Simulation summary

Formula	Case	Theory	Remark	ΔEB(As 3d5/2) relative to the substrate line [eV]
clean In0.5Ga0.5As(110)	surface As atom (bonded to 2 Ga and In, and to O of the adsorbate; 0.5 Å below the adsorbate-free surface's top heavy atom) beside reacted H2O2 (split into OH (on As) and OH (on Ga)), θ = 0.69 nm⁻²	PBEsol ΔSCF on r²SCAN+rVV10 geometries	its lab check passed, but had no case like this; the alloy is an ordered stand-in; other products may be lower	1.09